{"formula": "ordered RuAl₂.₂₅In₀.₇₅", "sg": "P2/m", "xc": "PET-OMAD-S (machine-learned potential)", "remark": "doubtful: the cell and its end members may not have kept one structure", "ΔE_mix vs. P42/mnm RuIn₃ and P42/mnm RuAl₃ [meV atom⁻¹]": 30.88}